Simulation summary

Na2MgGeS4 (I-42m) by HSE -> volume 20.8 Å³/atom
Sr2W3O8 (C2/m), -1.2% biaxial strain in the (010) plane by vdW-DF-cx -> calculated band gap 0.00 eV